Calculated properties

gas-phase reaction WF6 + Si(NH2)4 → W(NH2)F5 + SiF(NH2)3, second reactant: a molecular model of an amino group; surface modeled: silicon nitride | r2SCAN-D4//ωB97X-D3(BJ) (remark: not checked against measurements) | ΔH of reaction at 298 K -42.8 kJ mol⁻¹
the gas-phase reaction AlH2Cl → AlH2 + Cl | ωB97M(2)//PBE0-D3(BJ) (remark: not checked against measurements) | molar reaction enthalpy at 298 K 502.4 kJ mol⁻¹
gas-phase reaction S(OMe)2 → SH(OMe) + HCHO | ωB97M(2)//PBE0-D3(BJ) (remark: not checked against measurements) | enthalpy change of the reaction at 298 K 40.1 kJ mol⁻¹
gas-phase reaction RuOF2 → RuOF + F | r2SCAN+rVV10//PBE0-D3(BJ) (remark: not checked against measurements; a ground state's spin is unsure) | molar reaction enthalpy at 298 K 449.4 kJ mol⁻¹
gas-phase reaction Ti(OiPr)4 + H2O → Ti(OH)(OiPr)3 + iPrOH | PBE0-D3(BJ) (remark: not checked against measurements) | enthalpy change of the reaction at 298 K 16.8 kJ mol⁻¹ | molar reaction entropy Δ_rS_m at 298 K and 1 bar 41 J/(mol K)
the gas-phase reaction SiCl3(NiPr2) → SiCl3(NHiPr) + propene | r2SCAN-D4//PBE0-D3(BJ) (remark: not checked against measurements) | enthalpy change of the reaction at 298 K 57.1 kJ mol⁻¹
gas-phase reaction Sb(NEt2)3 → SbH(NEt2)2 + EtN=CHMe | ωB97M(2)//PBE0-D3(BJ) (remark: not checked against measurements) | enthalpy change of the reaction at 298 K 90.7 kJ mol⁻¹
gas-phase reaction SiMe3(O2CH) → SiHMe3 + CO2 | ωB97M-V//PBE0-D3(BJ) (remark: not checked against measurements) | enthalpy change of the reaction at 298 K 87.9 kJ mol⁻¹ | Δ_rG (298 K, 1 bar) 47 kJ mol⁻¹ | Δ_rG (500 K, 1 bar) 19 kJ mol⁻¹ | Δ_rG (700 K, 1 bar) -9 kJ mol⁻¹
homogeneous gas reaction in which TaI₅ and Si₂H₆ swap ligands to yield TaHI₄ and SiH₃SiH₂I | PBE0-D3(BJ)//ωB97X-D3(BJ) (remark: not checked against measurements) | ΔH of reaction at 298 K 16.7 kJ mol⁻¹
gas-phase reaction B(NEtMe)3 + HF → BF(NEtMe)2 + HNEtMe | r2SCAN-D4//PBE0-D3(BJ) (remark: not checked against measurements) | enthalpy change of the reaction at 298 K -69.2 kJ mol⁻¹
gas-phase reaction GeH3(NiPr2) → GeH2 + HNiPr2 | CCSD(T)//PBE0-D3(BJ) (remark: not checked against measurements) | enthalpy change of the reaction at 298 K 138.1 kJ mol⁻¹
oxidative addition (OA) of gaseous HCl to gaseous Ir(acac)(CO)₂ giving gaseous IrH(acac)Cl(CO)₂, acac: acetylacetonate | PBE0-D3(BJ)//ωB97X-D3(BJ) (remark: the same calculation in ωB97M-V missed its lab check on transition metals' reaction enthalpies) | ΔH of reaction at 298 K -38.5 kJ mol⁻¹
the gas-phase oxidative addition WCp2 + Si2H6 → W(SiH3)2Cp2 | r2SCAN-D4//ωB97X-D3(BJ) (remark: the same calculation in ωB97M-V missed its lab check on transition metals' reaction enthalpies; strong spin-orbit coupling is left out) | ΔH of reaction at 298 K -208.0 kJ mol⁻¹
gas-phase reaction ZrCl3(StBu) → ZrCl3(SH) + Me2C=CH2 | CCSD(T)//PBE0-D3(BJ) (remark: not checked against measurements) | enthalpy change of the reaction at 298 K 81.7 kJ mol⁻¹
gas-phase reaction SiMe2(NMe2)2 + HF → SiMe2F(NMe2) + HNMe2 | CCSD(T)//PBE0-D3(BJ) (remark: not checked against measurements) | enthalpy change of the reaction at 298 K -91.3 kJ mol⁻¹
gas-phase reaction Al(CH3CH(CH3)O)(CH3)2 + SiH3OSiOSiH3 → Al(Si(CH3)(OSiH3)2)(CH3CH(CH3)O)(CH3), second reactant: a molecular model of a twofold Si, which is a silylene; surface modeled: silica | PW6B95-D3(BJ)//ωB97X-D3(BJ) (remark: not checked against measurements; the new group bends back onto the metal, which a surface may not allow) | ΔH of reaction at 298 K -135.9 kJ mol⁻¹
gas-phase reaction HfCpCl3 + cyclo[OSiH2OSiH2] → Hf(OSiH2OSiH2Cl)CpCl2, second reactant: a molecular model of a siloxane ring of two Si; surface modeled: silica | PBE0-D3(BJ)//ωB97X-D3(BJ) (remark: not checked against measurements) | ΔH of reaction at 298 K -128.3 kJ mol⁻¹
the gas-phase ligand exchange Si(CH3)3(N(CH3)2) + AlH3 → SiH(CH3)3 + AlH2(N(CH3)2) | r2SCAN-D4//ωB97X-D3(BJ) (remark: not checked against measurements) | ΔH of reaction at 298 K -48.2 kJ mol⁻¹
gas-phase protolysis Rh(CH2CHCHCH2)Cp + HCOOH → Rh(CH2CHCHCH2)(HCOO) + CpH | CCSD(T)//ωB97X-D3(BJ) (remark: the same calculation in ωB97M-V missed its lab check on transition metals' reaction enthalpies) | ΔH of reaction at 298 K 105.1 kJ mol⁻¹
gas-phase protolysis Ir(C2H4)2Cp + HCl → Ir(C2H4)2Cl + CpH | PW6B95-D3(BJ)//ωB97X-D3(BJ) (remark: the same calculation in ωB97M-V missed its lab check on transition metals' reaction enthalpies) | ΔH of reaction at 298 K 114.2 kJ mol⁻¹
gas-phase abstraction Al(CH3CH(CH3)O)(CH3)2 + OH → Al(CH3CH(CH3)O)(CH2)(CH3) + H2O | ωB97M-V//ωB97X-D3(BJ) | ΔH of reaction at 298 K -75.2 kJ mol⁻¹ | reaction Gibbs energy Δ_rG at 100 °C and 1 bar -76.2 kJ mol⁻¹ | reaction Gibbs energy Δ_rG at 200 °C and 1 bar -76.9 kJ mol⁻¹ | reaction Gibbs energy Δ_rG at 300 °C and 1 bar -77.7 kJ mol⁻¹ | reaction Gibbs energy Δ_rG at 400 °C and 1 bar -78.5 kJ mol⁻¹
gas-phase reaction Rh(CH2CHCHCH2)Cp → Rh(CH2CHCHCH)Cp + H | optB88-vdW//PBE0-D3(BJ) (remark: not checked against measurements) | molar reaction enthalpy at 298 K 387.6 kJ mol⁻¹
ligand exchange between MoCl₄ and SiH₃N(CH₃)₂ to give Mo(N(CH₃)₂)Cl₃ and SiH₃Cl in the gas phase | PW6B95-D3(BJ)//ωB97X-D3(BJ) (remark: not checked against measurements) | ΔH of reaction at 298 K -27.7 kJ mol⁻¹
gas-phase reaction Lu(OiPr)3 → LuH(OiPr)2 + Me2CO | ωB97M-V//PBE0-D3(BJ) (remark: not checked against measurements) | enthalpy change of the reaction at 298 K 211.8 kJ mol⁻¹ | Δ_rG (298 K, 1 bar) 160 kJ mol⁻¹ | Δ_rG (500 K, 1 bar) 123 kJ mol⁻¹ | Δ_rG (700 K, 1 bar) 85 kJ mol⁻¹
homogeneous gas-phase silylation step TiF₄ + SiH₂Cl₂ → Ti(SiHCl₂)F₃ + HF | ωB97M-V//ωB97X-D3(BJ) (remark: not checked against measurements) | ΔH of reaction at 298 K 195.4 kJ mol⁻¹ | reaction Gibbs energy Δ_rG at 100 °C and 1 bar 193.5 kJ mol⁻¹ | reaction Gibbs energy Δ_rG at 200 °C and 1 bar 194.0 kJ mol⁻¹ | reaction Gibbs energy Δ_rG at 300 °C and 1 bar 194.6 kJ mol⁻¹ | reaction Gibbs energy Δ_rG at 400 °C and 1 bar 195.2 kJ mol⁻¹
gas-phase SiH₄ activation by NiCl₂ through oxidative addition to yield NiH(SiH₃)Cl₂ | PW6B95-D3(BJ)//ωB97X-D3(BJ) (remark: the same calculation in ωB97M-V missed its lab check on transition metals' reaction enthalpies; spin-contaminated; a species has a lower, rearranged form; a species is a high-lying singlet, not what would really form) | ΔH of reaction at 298 K 162.4 kJ mol⁻¹
the gas-phase protolysis TaF5 + HCl → TaClF4 + HF | PBE0-D3(BJ)//ωB97X-D3(BJ) (remark: the same calculation in ωB97M-V missed its lab check on transition metals' reaction enthalpies) | ΔH of reaction at 298 K 26.6 kJ mol⁻¹
gas-phase reaction CF2CCHC(CF2)OH → CF2CCHC(CF2)O + H | CCSD(T)//PBE0-D3(BJ) | molar reaction enthalpy at 298 K 346.6 kJ mol⁻¹
gas-phase reaction LiCp + H2O → Li(OH) + CpH | r2SCAN-D4//PBE0-D3(BJ) (remark: not checked against measurements) | enthalpy change of the reaction at 298 K 86.8 kJ mol⁻¹
gas-phase reaction Se(NEt2)2 → SeH(NEt2) + EtN=CHMe | ωB97M(2)//PBE0-D3(BJ) (remark: not checked against measurements) | enthalpy change of the reaction at 298 K 34.1 kJ mol⁻¹
gas-phase reaction cyclo[C(CH2CH3)CH2CH2CHCHCH] → cyclo[C(CH2CH3)CH2CHCHCHCH] + H | rev-vdW-DF2//PBE0-D3(BJ) (remark: not checked against measurements) | molar reaction enthalpy at 298 K 302.3 kJ mol⁻¹
the gas-phase reaction SiI(CH3)3 → C2H6 + SiICH3 | PBE0-D3(BJ) (remark: not checked against measurements) | molar reaction enthalpy at 298 K 246.8 kJ mol⁻¹ | ΔrS at 298 K, 1 bar 162 J/(mol K)